Calculated properties

titanium bismuth iron oxide TiBiFe₂O₆ in R3, -1.6% uniaxial strain along [0001]; PBE+U; total magnetic moment per atom 0.10 μB per atom